{"formula": "AgCuF4", "sg": "P21/c", "xc": "r2SCAN+U", "shortest Cu–F distance [Å]": 1.89, "shortest Ag–F distance [Å]": 2.07}